| Compound | Space group | Theory | Valence spin splitting [meV] | Valence spin splitting coefficient α [eV Å] | Conduction spin splitting [meV] | Conduction spin splitting coefficient α [eV Å] |
|---|---|---|---|---|---|---|
| Mg3N2 | P63/mmc | r2SCAN + spin-orbit coupling | 0.00 | 0.00 | 0.00 | 0.00 |
| PbZrO3 | P4mm | r2SCAN + spin-orbit coupling | 10 | 0.32 | 36 | 0.57 |
| AgSe3I | Pmna | r2SCAN + spin-orbit coupling | 0.00 | 0.00 | 0.00 | 0.00 |
| SnGe2Br6 | P-3m1 | r2SCAN + spin-orbit coupling | 0.00 | 0.00 | 0.00 | 0.00 |